Simulation summary

HfN4Nb3 (#25) / PET-MAD-S 1.6 (machine-learned potential) / lowest q = 0 optical phonon frequency ν_opt (minus sign if imaginary): 154.6 cm-1